{"formula": "Zr3In", "sg": "P63/mmc", "case": "on the lattice of Ti3In", "xc": "mBEEF", "DOS near E_F (about ±0.2 eV) [states/eV per atom]": 0.758}
{"formula": "HfMo5Ge2", "sg": "P-4m2", "xc": "DFT-PBEsol", "DOS near E_F (about ±0.2 eV) [states/eV per atom]": 0.472, "VRH shear modulus G [GPa]": 119.4, "E_Hill [GPa]": 305.3, "single-crystal elastic constant C11 [GPa]": 436.2, "single-crystal elastic constant C12 [GPa]": 132.4, "single-crystal elastic constant C13 [GPa]": 131.4}
{"formula": "PtRh", "sg": "P-6m2", "xc": "hybrid DFT (HSE06)", "DOS near E_F (about ±0.2 eV) [states/eV per atom]": 1.281, "average band velocity magnitude at E_F [10⁵ m/s]": 4.498}
{"formula": "ZrAsSe", "sg": "Immm", "xc": "DFT (LDA)", "DOS near E_F (about ±0.2 eV) [states/eV per atom]": 0.133}
{"formula": "CsAgAlF6", "sg": "C2", "xc": "DFT (r2SCAN)", "DOS near E_F (about ±0.2 eV) [states/eV per atom]": 0.620}
{"formula": "PtAg3", "sg": "Pm-3m", "case": "under uniaxial strain of +2% in the [111] direction", "xc": "DFT-PBEsol", "DOS near E_F (about ±0.2 eV) [states/eV per atom]": 0.319, "average band velocity magnitude at E_F [10⁵ m/s]": 8.662, "E_strained − E_unstrained [meV atom⁻¹]": 2.901, "stress along the uniaxial loading direction (positive for tension) [GPa]": 3.126}
{"formula": "YNi4Sn", "sg": "Cmmm", "xc": "hybrid DFT (HSE06)", "DOS near E_F (about ±0.2 eV) [states/eV per atom]": 0.507, "VRH shear modulus G [GPa]": 61.76, "E_Hill [GPa]": 161.5, "Poisson's ratio (Voigt–Reuss–Hill average)": 0.308, "longitudinal sound speed in the polycrystalline material [km s⁻¹]": 5.223, "speed of sound (shear waves, polycrystal) [km s⁻¹]": 2.754}
{"formula": "V2Al", "sg": "I4/mmm", "xc": "r2SCAN+SOC", "DOS near E_F (about ±0.2 eV) [states/eV per atom]": 0.829, "average band velocity magnitude at E_F [10⁵ m/s]": 3.024}
{"formula": "Nb2Mo", "sg": "Cmcm", "xc": "DFT-PBEsol", "DOS near E_F (about ±0.2 eV) [states/eV per atom]": 0.808}
{"formula": "NiCu8", "sg": "I4/mmm", "xc": "DFT (LDA)", "DOS near E_F (about ±0.2 eV) [states/eV per atom]": 0.341}
{"formula": "ordered Al0.75In0.25Se", "sg": "Pm-3m", "case": "under uniaxial strain of +0.8% in the [110] direction", "xc": "WC", "remark": "doubtful", "DOS near E_F (about ±0.2 eV) [states/eV per atom]": 0.494}
{"formula": "MgAlIn2", "sg": "I-4m2", "case": "(001) in-plane biaxial strain of +3%", "xc": "LAK", "DOS near E_F (about ±0.2 eV) [states/eV per atom]": 0.377, "average band velocity magnitude at E_F [10⁵ m/s]": 13.06, "average in-plane stress (tensile positive) [GPa]": 1.376}
{"formula": "Y2NBi", "sg": "P4/nmm", "case": "+1% biaxial strain in the (110) plane", "xc": "AM05", "DOS near E_F (about ±0.2 eV) [states/eV per atom]": 0.111, "E_strained − E_unstrained [meV atom⁻¹]": 2.526, "average in-plane stress (tensile positive) [GPa]": 1.749}
{"formula": "dinickel germanide (Ni2Ge)", "sg": "P63/mmc", "case": "(0001) in-plane biaxial strain of +1%", "xc": "DFT (r2SCAN)", "DOS near E_F (about ±0.2 eV) [states/eV per atom]": 0.589, "E_strained − E_unstrained [meV atom⁻¹]": 3.058, "average in-plane stress (tensile positive) [GPa]": 4.246}
{"formula": "LaAg2Ga2", "sg": "I4/mmm", "xc": "HSE12s", "DOS near E_F (about ±0.2 eV) [states/eV per atom]": 0.431}
{"formula": "GaP3", "sg": "R-3m", "xc": "hybrid DFT (HSE06)", "DOS near E_F (about ±0.2 eV) [states/eV per atom]": 0.087}